Gd$_{2}$YMg$_{3}$RhIr$_{2}$ (Amm2), 193Ir nuclear gamma resonance (NGR) spectrum by r2SCAN -> Ir isomer shift relative to Ir metal 2.29 mm/s
Sr$_{2}$RhIrGa$_{4}$ (Amm2), 193Ir nuclear gamma resonance (NGR) spectrum by r2SCAN -> Ir isomer shift relative to Ir metal 0.74 mm/s
Sc$_{2}$Ni$_{3}$IrGe$_{4}$ (P$\bar{4}$m2), 193Ir nuclear gamma resonance (NGR) spectrum by r2SCAN -> Ir isomer shift relative to Ir metal -0.07 mm/s
FeIrAs$_{4}$ (P2/m), 193Ir nuclear gamma resonance (NGR) spectrum by r2SCAN -> Ir isomer shift relative to Ir metal -0.38 mm/s